First-principles data

An O vacancy (V_O) in cubic BaO₃Sn (space group No. 221) was studied in r²SCAN with HSE06 band edges (remark: further charges may be stable), where its no. of unpaired electrons for defect charge +2 equals 0.00, its no. of unpaired electrons for defect charge +1 equals 1 and its no. of unpaired electrons for defect charge 0 equals 0.00.
Within r²SCAN with HSE06 band edges, a substitutional Sc impurity at the Ca site (Sc_Ca) in CaF₂ (space group No. 225) is found to have a no. of unpaired electrons for defect charge +1 of 0.00, a no. of unpaired electrons for defect charge 0 of 1 and a no. of unpaired electrons for defect charge -1 of 2.
A substitutional Cr impurity at the In site (Cr_In) in ordered InAs₀.₅P₀.₅ (space group No. 115) was studied in r²SCAN+rVV10 with HSE06 band edges, where its no. of unpaired electrons for defect charge +1 equals 2 and its no. of unpaired electrons for defect charge 0 equals 3.
A B vacancy (V_B) in BO₁₂S₃Y (space group No. 15) was studied in r²SCAN with HSE06 band edges (remark: further charges may be stable), where its no. of unpaired electrons for defect charge +2 equals 1, its no. of unpaired electrons for defect charge +1 equals 0.00, its no. of unpaired electrons for defect charge -1 equals 0.00, its no. of unpaired electrons for defect charge -2 equals 1 and its no. of unpaired electrons for defect charge -3 equals 0.00.